Cu2FeGeS4 in I-42m, Sb substituting for Ge, 1 in 4
functional: DFT-LDA
remark: not the ground state
density of states within about 0.4 eV of the Fermi level: 0.440 states/eV per atom
spin polarisation near the Fermi level: -41.22 %
net spin moment of the cell: 15.19 μB
largest spin moment on one atom: 2.967 μB

monoclinic Cu3Se2 in Cm, monoclinic, Li_Cu defect (7-fold site), substitution level 1/18
functional: optB88-vdW
density of states within about 0.4 eV of the Fermi level: 0.551 states/eV per atom

AuSb2 in Pa-3, neutral Sb vacancy, 24-atom cell, Au-rich
functional: GGA-PBEsol
remark: doubtful: it includes the strain energy of another functional's geometry
formation energy: 2.00 eV

ZnSiO3 in R32, Cu substituting for Zn, 1 in 8
functional: DFT-LDA
net spin moment of the cell: 1 μB
largest spin moment on one atom: 0.588 μB

Nb2S2SeTe in P3m1, neutral S vacancy (site 1 of 2), 24-atom cell
functional: GGA-PBE
remark: doubtful
density of states within about 0.4 eV of the Fermi level: 0.687 states/eV per atom

pyrite-type PdS2
functional: GGA-PBEsol
remark: doubtful: it includes the strain energy of another functional's geometry
formation energy: -0.29 eV per atom
observed: PdS2 (Pbca): formation enthalpy = -19 kcal/mol

orthorhombic Mn2Fe3 in Fmmm, orthorhombic, (010) facet, 7.8 Å thick layer
functional: MEAM (force field)
surface energy: 2.00 J/m²

monoclinic ScInGe2O7 in C2, monoclinic
functional: r²SCAN
formation energy: -2.30 eV per atom

ZrSnGeSi3N8 in R3m
functional: PET-MAD-S 1.6 (machine-learned potential)
shear modulus (Hill average): 139.4 GPa
Young's modulus (Hill average): 348.3 GPa
elastic constant C11: 442.6 GPa
elastic constant C12: 143.3 GPa
elastic constant C13: 112.4 GPa
elastic constant C33: 465.2 GPa

SnSSe in P21/m
functional: PBE+D3(BJ)
volume: 24.1 Å³ per atom

rhombohedral Zn2STe in R3m, rhombohedral, V_Te (q = 0) defect, 28-atom cell, μi = μi(pure element)
functional: MACE-MPA-0+D3(BJ) (machine-learned potential)
formation energy: 2.26 eV

orthorhombic Si2CGe in Pmn2_1, orthorhombic, (100) facet, 8.5 Å thick layer
functional: PET-MAD-S 1.6 (machine-learned potential)
surface energy: 1.20 J/m²